Computed values

r²SCAN run on InGaZnO4 in the amorphous phase, O atom (bonded to 3 Ga; 3.56 Å from the defect) at interstitial H (charge -1; as H on metal; nearest metals Zn at 1.6 Å, Zn at 1.7 Å, Ga at 2.5 Å, Ga at 2.8 Å and In at 3.5 Å) (remark: not checked against measurements; a learned potential made the glass; usually not the lowest form at this charge; includes a lasting rearrangement of the glass; without the cell's charged background, about 0.2 eV higher per unit of positive charge; with the core hole its sign may differ) finished: initial-state chemical shift of the O 1s binding energy from its mean in the defect-free film = 0.09 eV, O 1s BE shift (initial state only, same atom, defective minus pristine) = 0.00 eV
r2SCAN+rVV10 run on (101) surface of α-cristobalite SiO2 with 4.9 Q³ silanols/nm², band of the C-C stretch of CH bonded to two C and Hf (2 modes per cell) at the reacting site after the step O-H* + HfCp(NMe2)3 → O-Hf(C5H5)(NMe2)2* + HNMe2, 1.6 nm² cell (remark: not checked against measurements; the product may have lower forms) finished: surface-normal component of the infrared intensity per cell = 0.0 km/mol